First-principles data

Formula & Space group & System & Functional & Result \\
\hline
Rh3Pt7 & - & (100) film, about 14 Å thick ({110} on the underlying cubic axes), with Ru for the outermost Pt & DFT-PBEsol & mean distance to the closest neighbouring atom 2.631 Å; distance between the outermost atomic planes 12.03 Å; substituent–host nearest-neighbor distance in the film 2.524 Å \\
AgBS2 & - & (001) surface slab, roughly 9 angstroms thick, using the ordered phase's crystallographic axes, outermost sulfur atoms replaced by selenium & DFT-PBEsol & mean distance to the closest neighbouring atom 2.006 Å; distance between the outermost atomic planes 8.912 Å; substituent–host nearest-neighbor distance in the film 1.879 Å \\
orthorhombic Ca2PF(100) slab & Pmmn & slab thickness = 9.6 Å & DFT-r2SCAN & mean distance to the closest neighbouring atom 2.522 Å; slab thickness d between the centres of the outermost atoms 7.635 Å; shortest interatomic distance 2.215 Å \\
hexagonal BaZnSn(11-20) slab & P63/mmc & slab thickness = 7.0 Å & DFT-r2SCAN & mean distance to the closest neighbouring atom 2.909 Å; slab thickness d between the centres of the outermost atoms 5.020 Å; shortest interatomic distance 2.580 Å \\
BaCaZn & - & (110) film, about 11 Å thick, with Eu for the outermost Ba & DFT-PBEsol & mean distance to the closest neighbouring atom 3.109 Å; distance between the outermost atomic planes 8.232 Å; substituent–host nearest-neighbor distance in the film 3.089 Å \\
monoclinic Ti4MoBi(010) slab & C2/m & slab thickness = 5.1 Å & DFT-r2SCAN & mean distance to the closest neighbouring atom 2.674 Å; slab thickness d between the centres of the outermost atoms 4.350 Å; shortest interatomic distance 2.561 Å \\
BaSr2Cu & - & (11-20) surface slab, roughly 9 angstroms thick, using the ordered phase's crystallographic axes, outermost barium atoms replaced by potassium & DFT-PBEsol & mean distance to the closest neighbouring atom 3.304 Å; distance between the outermost atomic planes 7.371 Å; substituent–host nearest-neighbor distance in the film 4.447 Å \\
BaCaZnIn & F-43m & (110) surface, 11.1 Å film & DFT-PBEsol & mean distance to the closest neighbouring atom 3.202 Å; slab thickness d between the centres of the outermost atoms 9.094 Å; shortest interatomic distance 3.134 Å \\
SrTeF6 & C2/m & (100) surface, 13.4 Å film & DFT-PBEsol & mean distance to the closest neighbouring atom 2.101 Å; slab thickness d between the centres of the outermost atoms 12.69 Å; shortest interatomic distance 1.906 Å \\
monoclinic Sb2SeTe2 & P2/m & isolated sheet, 1 monolayer & HSE06+D3 & mean distance to the closest neighbouring atom 2.878 Å; distance between the outermost atomic planes 7.503 Å; unit-cell parameter a 4.161 Å; unit cell dimension b 7.198 Å \\
rhombohedral CrSb3S8 & R-3m & isolated sheet, N = 2 layers & r2SCAN+rVV10 & mean distance to the closest neighbouring atom 2.478 Å; distance between the outermost atomic planes 9.026 Å; average interlayer distance d 5.902 Å \\
orthorhombic Cd2OSe(100) slab & Cmc21 & slab thickness = 7.5 Å & DFT-r2SCAN & mean distance to the closest neighbouring atom 2.245 Å; slab thickness d between the centres of the outermost atoms 7.492 Å; shortest interatomic distance 2.031 Å \\
Ba2MgO3 & C2/c & (001) surface, 6.2 Å film & DFT-HSE06 & mean distance to the closest neighbouring atom 2.128 Å; slab thickness d between the centres of the outermost atoms 4.901 Å; shortest interatomic distance 1.940 Å \\
NiTe & R3m & sheet, 2 layers & r2SCAN+D3(BJ) & mean distance to the closest neighbouring atom 2.468 Å; distance between the outermost atomic planes 10.24 Å; average interlayer distance d 6.677 Å \\
cubic TiRuFeAl(110) slab & F-43m & slab thickness = 6.3 Å & DFT-PBEsol & mean distance to the closest neighbouring atom 2.487 Å; slab thickness d between the centres of the outermost atoms 4.365 Å; shortest interatomic distance 2.467 Å \\
Ta2Cr2O11 & R-3m & sheet, 2 layers & r2SCAN+D3(BJ) & mean distance to the closest neighbouring atom 1.715 Å; distance between the outermost atomic planes 16.92 Å; average interlayer distance d 8.133 Å \\
KAsF6 & R-3m & (11-20) surface, 3.7 Å film & DFT-HSE06 & mean distance to the closest neighbouring atom 1.866 Å; slab thickness d between the centres of the outermost atoms 2.430 Å; shortest interatomic distance 1.731 Å \\
monoclinic Ge3SSeTe(010) slab & Cm & slab thickness = 9.9 Å & DFT-PBEsol & mean distance to the closest neighbouring atom 2.519 Å; slab thickness d between the centres of the outermost atoms 8.178 Å; shortest interatomic distance 2.291 Å \\
tetragonal MoCoNi2Si5(100) slab & I-4m2 & slab thickness = 3.8 Å & DFT-r2SCAN & mean distance to the closest neighbouring atom 2.278 Å; slab thickness d between the centres of the outermost atoms 3.187 Å; shortest interatomic distance 2.232 Å \\
ZrSe2 & Pca21 & (100) surface, 10.0 Å film & DFT-r2SCAN & mean distance to the closest neighbouring atom 2.591 Å; slab thickness d between the centres of the outermost atoms 8.985 Å; shortest interatomic distance 2.462 Å \\
tetragonal Sc4ZrAg5(110) slab & P4/mmm & slab thickness = 9.5 Å & DFT-r2SCAN & mean distance to the closest neighbouring atom 2.845 Å; slab thickness d between the centres of the outermost atoms 7.385 Å; shortest interatomic distance 2.798 Å \\
rhombohedral LaTlSSe(11-20) slab & R3m & slab thickness = 6.4 Å & DFT-HSE06 & mean distance to the closest neighbouring atom 2.808 Å; slab thickness d between the centres of the outermost atoms 4.499 Å; shortest interatomic distance 2.661 Å \\
V5Mo3 & P4/mmm & (110) surface, 6.4 Å film & DFT-r2SCAN & mean distance to the closest neighbouring atom 2.567 Å; slab thickness d between the centres of the outermost atoms 4.335 Å; shortest interatomic distance 2.531 Å \\
Cs2LiIrBr6 & P-3m1 & (11-20) surface, 11.2 Å film & DFT-HSE06 & mean distance to the closest neighbouring atom 2.724 Å; slab thickness d between the centres of the outermost atoms 11.05 Å; shortest interatomic distance 2.485 Å \\
trigonal ordered W0.5Mo0.5AlN2(11-20) slab & P3m1 & slab thickness = 7.5 Å & DFT-r2SCAN & mean distance to the closest neighbouring atom 1.880 Å; slab thickness d between the centres of the outermost atoms 6.341 Å; shortest interatomic distance 1.775 Å \\
CaScAu4 & - & (110) surface slab, ca. 10 Å thick, outermost gold exchanged for palladium & DFT-PBEsol & mean distance to the closest neighbouring atom 2.723 Å; distance between the outermost atomic planes 8.273 Å; substituent–host nearest-neighbor distance in the film 2.647 Å \\
rhombohedral Al4NP3(11-20) slab & R3m & slab thickness = 7.4 Å & DFT-PBEsol & mean distance to the closest neighbouring atom 2.152 Å; slab thickness d between the centres of the outermost atoms 6.297 Å; shortest interatomic distance 1.815 Å \\
tetragonal BaPtIn3(100) slab & I4mm & slab thickness = 4.8 Å & DFT-r2SCAN & mean distance to the closest neighbouring atom 2.799 Å; slab thickness d between the centres of the outermost atoms 3.642 Å; shortest interatomic distance 2.651 Å \\
tetragonal Sr2Ca2In2N(110) slab & I41/amd & slab thickness = 3.6 Å & DFT-r2SCAN & mean distance to the closest neighbouring atom 2.415 Å; slab thickness d between the centres of the outermost atoms 2.625 Å; shortest interatomic distance 2.217 Å \\
Rh3NiGa2 & P4/mmm & (110) surface, 4.2 Å film & DFT-r2SCAN & mean distance to the closest neighbouring atom 2.516 Å; slab thickness d between the centres of the outermost atoms 2.349 Å; shortest interatomic distance 2.465 Å \\
orthorhombic ordered Cd0.4Zn0.6S0.6Se0.4(100) slab & Imm2 & slab thickness = 6.0 Å & DFT-HSE06 & mean distance to the closest neighbouring atom 2.391 Å; slab thickness d between the centres of the outermost atoms 4.545 Å; shortest interatomic distance 2.307 Å \\
monoclinic Ag2Cu3F8(110) slab & C2/m & slab thickness = 10.2 Å & DFT-r2SCAN & mean distance to the closest neighbouring atom 1.953 Å; slab thickness d between the centres of the outermost atoms 8.531 Å; shortest interatomic distance 1.834 Å \\